DFT results

Q: What does RPBE//rev-vdW-DF2 give for the loss of one H atom from adsorbed AlH2Cl to the Al/Ru-terminated RuAl(110) surface, leaving AlHCl* and H* (remark: this method puts whole depositions too far uphill)?
A: The reaction energy with each species adsorbed separately is 0.05 eV.

Task: estimate the DFT (LDA) result for (Ca, Ge) co-doped layered hexagonal AlN with 25% Ca and 25% Ge on the cation sites, layers held flat (stress-free, Al24Ca12Ge12N48 SQS supercell, one configuration) (remark: not checked against measurements).
Answer: a-axis lattice constant 3.446 Å and cell length c 4.369 Å

Q: What does rev-vdW-DF2//r2SCAN+rVV10 give for Si2Cl6 on the clean wurtzite ZnO(10-10) surface (non-dissociative adsorption, θ = 0.75 nm⁻²) (remark: not checked against measurements; at best metastable, as a reacted form is lower in r2SCAN+rVV10)?
A: The E_ads (negative for stable adsorption) is -1.89 eV.

Task: estimate the DFT-HSE06 result for substitutional As on the Si site complexed with substitutional Ga on the Si site in α-quartz silica (charge-state-specific ground-state geometry) (remark: the supercell may bias an open shell's anisotropy; not checked against measurements).
Answer: rate of change of the formation energy with equibiaxial tensile strain in (001), charge +1, Fermi level at the top of the valence band 14 meV/%, rate of change of the formation energy with uniaxial-stress tensile strain along [100], q = +1, Fermi energy at the valence band edge, lowest value over orientations -5 meV/% and max ∂E_form/∂ε for [100] uniaxial stress, tension positive, maximum taken over orientations, charge state q = +1, εF = VBM 25 meV/%

Task: estimate the r2SCAN on HSE06 geometries result for substitutional F on the O site complexed with substitutional La on the Al site in alpha-alumina (space group R-3c) (charge 0, spin 1/2, about C1 symmetry, nucleus: F with 1 Al at 1.75 Å and 1 La at 2.22 Å, part of the defect, 2.72 Å from the atom with the most spin) (remark: this charge is never the stable one).
Answer: Voronoi atomic spin population ρ 0.123 electrons

Task: estimate the r2SCAN+rVV10 with PBEsol's Born charges and ε∞ result for rutile TiO2 with 1 Bi for Ti and 1 Ta for Ti in 16 formula units (lowest arrangement found, stress-free, space group P1, the ideal rutile cell's axes a ≤ b, single domain at 0 K and fixed strain) (remark: this method missed its lab check; the rutile cell can't hold a distortion that may lower it; functionals disagree on how polar it is; seems to include a switch that may be irreversible; the cell is polar, so this may be a frozen ferroelectric's response; undoped rutile TiO2 comes out much too soft).
Answer: differential permittivity along c averaged over fields from −1 to +1 MV/cm 333, P_ind (1 MV/cm, c axis, stiffer polarity) 24.09 μC cm⁻², U_stored (1 MV/cm, E ∥ c, stiffer polarity) 10.75 J/cm³, induced polarization P_ind at E = 1 MV/cm (along c, softer polarity) 34.65 μC cm⁻² and c-axis energy storage density (ESD) at 1 MV/cm for the softer polarity 9.61 J/cm³

Task: estimate the ωB97M-V//ωB97X-D3(BJ) result for gaseous SbCl3(NHMe2) (name: trichloro(dimethylamine)antimony).
Answer: Sb-centred 5p character of the orbital holding the additional electron in the structurally relaxed anion 75 %, Cl-centred 3p character of the orbital holding the additional electron in the structurally relaxed anion 21 % and RMS orbital radius of the additional electron in the relaxed negative ion 2.0 Å

Q: What does LAK on r2SCAN geometries give for an O atom (of a hydroxyl; neighbours Zn at 2.05 Å (which has 4 O), Zn at 2.06 Å (4 O), Zn at 2.09 Å (4 O); H at 1.005 Å; 1.0 Å from the defect) at interstitial H (charge +1; as a hydroxyl; nearest metals Zn at 2.3 Å, Zn at 2.4 Å, Zn at 2.8 Å, Zn at 2.9 Å and In at 2.9 Å) in a-InGaZnO (In:Ga:Zn = 1:3:6) (remark: such values missed their lab check; a learned potential made the glass)?
A: The ¹⁷O quadrupolar coupling constant C_Q is 4.63 MHz and the EFG asymmetry parameter η is 0.89.

Task: estimate the r2SCAN+rVV10 result for a substrate-free HfO2 film 6 cation layers thick, cut parallel to the (-111) plane of the monoclinic P21/c crystal (with 2 H2O taken up on each face, doped with 1 Si for Hf per 44 Å² cell, dopants in the second cation layer) (remark: not checked against measurements).
Answer: solution energy with α-cristobalite consumed and monoclinic HfO2 released 1.854 eV per Si

Task: estimate the B2GP-PLYP-D3(BJ)//ωB97X-D3(BJ) result for the gas-phase dissociative electron attachment e⁻ + NbCl5(NHMe2) → NbCl4(NHMe2)⁻ + Cl (remark: not checked against measurements).
Answer: Eth (thermochemical, 0 K) 0.92 eV

Task: estimate the ωB97M-V/SMD//B3LYP-D4 result for the wet-etch reaction in which aqueous HF2⁻ breaks the Si-Si bond of silicon modeled as a Si(SiH3)F2-SiH3 cluster (1 extra explicit H2O, 1 M etchant, associative mechanism) (remark: this method missed its lab check; no saddle was found, so a constrained structure stands in for it; in ωB97M-V/SMD it lies below a neighboring minimum, so is no barrier from that side; with so few waters the separated reactants lie too high, so the etchant seems too reactive).
Answer: Gibbs free energy of the first transition state (Si-F bond formation and H transfer) relative to the separated reactants at 25 °C 26.7 kJ/mol

Q: What does DFT-r2SCAN give for the 11 O atoms (those within 4 Å of the defect) at an O vacancy holding one H (charge -1; as H on metal; the missing O was bonded to 3 Ga; nearest metals Ga at 1.8 Å, Ga at 1.8 Å, Ga at 2.5 Å, Ga at 3.4 Å and Ga at 3.7 Å) in a-Ga-Zn-O (cation ratio Ga:Zn = 5:1) (remark: not checked against measurements; a learned potential made the glass; metals trap two of the electrons; without the cell's charged background, about 0.2 eV higher per unit of positive charge)?
A: The mean O 1s ΔBE (initial state, same atoms, defective minus defect-free) is -0.05 eV.